Computed values

At the r²SCAN+rVV10 level, the yttrium bismuth oxide Y<sub>2</sub>Bi<sub>2</sub>O [C2/m] shows a mean Bader basin volume (Y) of 15.8 Å³, a mean Bader basin volume (Bi) of 41.0 Å³ and a mean Bader basin volume (O) of 14.0 Å³.
According to r²SCAN, the sodium lithium zirconium oxide Na<sub>3</sub>LiZr<sub>2</sub>O<sub>6</sub> [C2/m] has a mean Bader basin volume (Na) of 8.0 Å³, a mean Bader basin volume (Li) of 3.4 Å³, a mean Bader basin volume (Zr) of 10.1 Å³ and a mean Bader basin volume (O) of 15.9 Å³.
According to r²SCAN, intermetallic La<sub>2</sub>Mg<sub>2</sub>Al<sub>15</sub> [R-3m] has a mean Bader basin volume (La) of 23.6 Å³, a mean Bader basin volume (Mg) of 6.4 Å³ and a mean Bader basin volume (Al) of 19.9 Å³.
At the r²SCAN level, the scandium rhodium indium germanide Sc<sub>3</sub>RhIn<sub>3</sub>Ge<sub>2</sub> [P-62m] shows a mean Bader basin volume (Sc) of 12.5 Å³, a mean Bader basin volume (Rh) of 22.7 Å³, a mean Bader basin volume (In) of 21.1 Å³ and a mean Bader basin volume (Ge) of 27.2 Å³.
According to r²SCAN, Pd<sub>4</sub>TiZrHfAs<sub>4</sub> [Pm] has a mean Bader basin volume (Hf) of 13.7 Å³, a mean Bader basin volume (Zr) of 13.8 Å³, a mean Bader basin volume (Ti) of 10.7 Å³, a mean Bader basin volume (Pd) of 18.0 Å³ and a mean Bader basin volume (As) of 20.7 Å³.
According to r²SCAN, intermetallic Ti<sub>2</sub>MnFe [P4/mmm] has a mean Bader basin volume (Ti) of 10.5 Å³, a mean Bader basin volume (Mn) of 17.4 Å³ and a mean Bader basin volume (Fe) of 16.9 Å³.
At the r²SCAN level, intermetallic Hf<sub>3</sub>Ag<sub>5</sub> [P4/mmm] shows a mean Bader basin volume (Hf) of 19.9 Å³ and a mean Bader basin volume (Ag) of 18.5 Å³.
At the r²SCAN level, intermetallic Ti<sub>3</sub>Ir<sub>2</sub>Pt [Cmmm] shows a mean Bader basin volume (Ti) of 9.2 Å³, a mean Bader basin volume (Ir) of 20.8 Å³ and a mean Bader basin volume (Pt) of 20.9 Å³.